Computed values

TaW4N5 (P-6m2, #187), substitutional O impurity at the N site (site 1 of 3), 1 in every 20 substituted / r²SCAN / lattice parameter a 2.875 Å / cell parameter along the c axis 14.53 Å / mean dopant-site bond length (CN = 6) 2.325 Å / volume change per atom 0.980 %
Nb3In (Pm-3n), Ir substituting for In, 1 in 8 / optB88-vdW / density of states N(E) averaged over approximately E_F ± 0.4 eV 1.192 states/eV per atom
SrPbHf2O6 (Imm2, #44), neutral vacant O site (site 1 of 3), 30-atom supercell, referenced to the pure elements / HSE06 / formation energy 6.1 eV
ZrNbCo4 (F-43m), W substituting for Zr, 1 in 4 / LDA / density of states N(E) averaged over approximately E_F ± 0.4 eV 1.526 states/eV per atom / electron spin polarization in an energy window around E_F -11.03 % / total spin moment per cell 5.809 μ_B / maximum spin magnetic moment on a single atom 0.549 μ_B